scalar-relativistic MP2 run on Fe–Te pair (neutral atoms, isolated), lowest electronic state found, spin-unrestricted (remark: unlike r2SCAN's) finished: net unpaired electron count at an internuclear distance of 1 Å = 0.00, net unpaired electron count at an internuclear distance of 1.3 Å = 0.00, net unpaired electron count at an internuclear distance of 1.4 Å = 0.00, net unpaired electron count at an internuclear distance of 1.5 Å = 0.00
r²SCAN+rVV10 run on amorphous HfO2 with 6.7 OH per 100 Å² of surface, tetrakis(tert-butoxo)hafnium adsorbed, 2.39 nm² cell (remark: not checked against measurements; one patch of a glass that a learned potential made) finished: energy of molecular adsorption, with negative values meaning bound = -2.50 eV
r²SCAN+rVV10 run on GaN(0001), with OH on three in four of the top Ga atoms and H2O on the rest, after adsorbing 7.6 HF per nm², 1.05 nm² cell (remark: a rebuilt layer, which a real surface needn't reach; the polar slab has an unscreened field; the starting surface has a lower form) finished: average Bader charge before modification on lifted surface Ga bonded to 4 added F = 1.74 e, post-modification mean Bader charge, lifted surface Ga bonded to 4 added F = 2.16 e
r²SCAN with a full core hole run on amorphous In-Ga-O with In:Ga = 1:1, random O atom, defect-free (remark: such values missed their lab check; a learned potential made the glass) finished: 1σ spread of the O K-edge absorption centroid over 32 sites = 0.29 eV, O K-edge XAS centroid (528–548 eV, 1 eV broadening, calibrated to the measured ZnO peak), averaged over the 7 sites bonded to 2 In and 1 Ga = 538.57 eV, O K-edge XAS centroid (528–548 eV, 1 eV broadening, calibrated to the measured ZnO peak), averaged over the 6 sites bonded to 2 In and 2 Ga = 538.66 eV, O K-edge XAS centroid (528–548 eV, 1 eV broadening, calibrated to the measured ZnO peak, averaged over the 3 O sites bonded to 3 In) = 538.19 eV, O K-edge XAS centroid (528–548 eV, 1 eV broadening, calibrated to the measured ZnO peak), averaged over the 5 sites bonded to 3 In and 1 Ga = 538.33 eV, O K-edge XAS centroid (528–548 eV, 1 eV broadening, calibrated to the measured ZnO peak), averaged over the 8 sites bonded to 1 In and 2 Ga = 538.78 eV
r2SCAN run on amorphous InGaZnO_x (In/Ga/Zn molar ratio 1/1/2), Zn atom (bonded to 4 O; 2.94 Å from the defect) at an O vacancy holding one H (charge +1; as H on metal; the missing O was bonded to 1 In and 2 Zn; nearest metals Zn at 1.8 Å, In at 2.0 Å, Zn at 2.8 Å, Zn at 2.9 Å and Zn at 3.0 Å) (remark: not checked against measurements; a learned potential made the glass; without the cell's charged background, about 0.2 eV higher per unit of positive charge; with the core hole its sign may differ) finished: initial-state Zn 1s core-level shift (CLS) from the mean Zn binding energy in the defect-free film = 0.43 eV, initial-state Zn 1s core-level binding energy shift relative to the same atom in the defect-free structure = 0.13 eV
r²SCAN+rVV10 run on beryllium-doped tetragonal HfO2 (space group P42/nmc) with Be on 6.25% of its cation sites and compensating vacancies on 3.12% of its O sites, stress-free, one quasi-random Hf30Be2O62 cell (remark: not checked against measurements; the tetragonal cell is distorted, and is tetragonal only on average) finished: shortest lattice parameter of the pseudocubic cell = 5.052 angstrom, intermediate edge length of the pseudocubic cell = 5.057 angstrom, longest pseudocubic lattice constant = 5.140 angstrom
r2SCAN run on H interstitial in amorphous Ga2O3, charge -1, with H bonded to Ga at 1.64 Å, Ga at 1.65 Å, and 2.19 Å from the nearest O (remark: a learned potential made the glass; this method's wavenumbers just missed their lab check) finished: maximum harmonic vibrational wavenumber of H = 2008 cm⁻¹, Bader net charge on hydrogen = -0.48 e
r2SCAN run on P_Al at the Σ5 (310)[001] STGB of CsCl-type RuAl, substituting for Al 0.9 Å from the boundary plane, one solute atom per 0.84 nm² (remark: not checked against measurements) finished: segregation energy E_seg (zero: solute substituting in bulk RuAl, negative: bound) = -0.04 eV
ωB97X-D3(BJ) run on gaseous PtHCl(PF3)3 finished: dipole moment μ = 3.31 D
HSE06 run on alpha-quartz SiO2 (P3_221), Pb at the Si position, charge +1, spin 1/2, about C1 symmetry, nucleus: Si with 4 O at 1.60 to 1.64 Å, 3.79 Å from the atom with the most spin (remark: HSE06, which gave the structure, may spread the hole too far) finished: local spin population from Voronoi analysis = -0.001 electrons, atomic p spin population ρp (PAW sphere) = -0.001 electrons
PBE0-D3(BJ)//ωB97X-D3(BJ) run on gas-phase dissociative electron attachment e⁻ + Pt(MeCp)Me2 → PtMe2 + MeCp⁻ (remark: not checked against measurements) finished: thermochemical threshold Eth(0 K) = 0.74 eV
PBE0-D3(BJ)//ωB97X-D3(BJ) run on gas-phase GaCl2(NC4H8) fragmenting into GaCl(NC4H8) and atomic chlorine, ligand: pyrrolidino (remark: not checked against measurements) finished: dissociation energy at 0 K = 4.30 eV